Q: What does r²SCAN give for YRhAu2 (space group P4/mmm)?
A: The Y 4d PDOS at E$_{F}$ (states/eV/Y atom) is 0.090, the Rh 4d PDOS at E$_{F}$ (states/eV/Rh atom) is 0.068 and the Au 5d PDOS at E$_{F}$ (states/eV/Au atom) is 0.046.

Task: estimate the r²SCAN result for CoGa$_{2}$Ru (space group P4/mmm, no. 123).
Answer: calculated band-gap energy 0.00 eV

Q: What does r2SCAN+rVV10 give for CdCl$_{2}$F$_{2}$In$_{2}$ (space group C2/m, no. 12)?
A: The effective hole mass m$_{h}$ parallel to [10$\bar{1}$] is 0.86 m₀, the hole effective mass along b is 1.3 m₀ and the m$_{h}$ at 23° to the (001) plane normal is 3.5 m₀.

Task: estimate the r2SCAN+rVV10 result for C$_{21}$H$_{16}$N$_{2}$O (space group Cc, no. 9).
Answer: electron mass parallel to the b-axis 1.2 m₀